First-principles data

formula & space group & system & method & ionization energy [eV] \\
\hline
PbAl$_2$O$_4$(0 1 0) & Ama2, no. 40 & terminated by 2 Al, with 3 O beneath, from the bulk band edges & DFT-HSE06 & 7.65 \\
PbSe$_2$(1 1 0) & Pa$\bar{3}$, no. 205 & terminated by PbSe$_2$ (out of Pb$_2$Se$_2$), with Se beneath, from the bulk band edges & DFT-HSE06 & 4.34 \\
MgZn3O4 & Cm & (10-1) surface, ending in MgZnO2 over Zn2O2, from the bulk band edges & DFT-r2SCAN & 5.69 \\
BaAu$_2$SnS$_4$(0 1 0) & C222$_1$, no. 20 & Ba-terminated, with 2 S beneath, from the bulk band edges & r2SCAN+rVV10 & 3.33 \\
Ca$_4$GeSe$_5$(1 0 0) & I4, no. 79 & terminated by a half-occupied layer of GeSe, with CaSe beneath, from the bulk band edges & r2SCAN+rVV10 & 4.91 \\
NiCO3 & R-3c & (10-10) surface, ending in O over NiCO, from the bulk band edges & r2SCAN+U & 7.36 \\
ordered AgAlTe$_{1.5}$S$_{0.5}$(0 0 1) & C2, no. 5 & Ag-terminated, with Te beneath, from the bulk band edges & DFT-HSE06 & 5.69 \\
La2MgRuO6 & R-3 & (0001) surface, ending in half a plane of Mg over LaO3, from the bulk band edges & DFT-HSE06 & 3.81 \\
KMo$_2$O$_2$Cl$_7$(1 1 0) & C2/c, no. 15 & terminated by O (out of OCl), with Cl (out of OCl) and Mo beneath, from the bulk band edges & r2SCAN+U+rVV10 & 7.47 \\
Y$_3$AlO$_6$(10$\bar{1}$1) & R$\bar{3}$, no. 148 & terminated by a half-occupied layer of Y, with O beneath, from the bulk band edges & DFT-HSE06 & 5.85 \\
α-AgGaO$_2$(11$\bar{2}$0) & R$\bar{3}$m, no. 166 & AgGaO$_2$-terminated, with AgGaO$_2$ beneath, from the bulk band edges & DFT-HSE06 & 5.98 \\
wurtz-stannite Cu$_2$FeSiS$_4$(1 1 0) & - & FeS-terminated, with CuS beneath, from the bulk band edges & DFT-r2SCAN & 5.15 \\